First-principles data

r²SCAN run on NaAgSc2Te2Se2 (P4/mmm) finished: formation energy from the elements = -1.17 eV/atom